The band of the O-H stretch of weakly hydrogen-bonded OH bonded to Si (the lower in wavenumber of 2 such; one mode per cell) at the reacting site after the step O-SiMe3* + MoO2Cl2 → O-MoO2Cl* + SiMe3Cl (earlier: SiMe3(NMe2) binds at O-H and loses NMe2 as HNMe2) on hydroxylated α-cristobalite SiO₂(101) (single silanols, 4.9 OH/nm²) (1.6 nm² surface cell) was studied in r2SCAN+rVV10 (remark: the product may have lower forms), where its mean length of the stretching bonds equals 0.966 Å, its Cartesian force constant between the bond's two atoms (along the bond) equals 47.9 eV/Å² and its hydrogen-bond length from H to O equals 2.54 Å.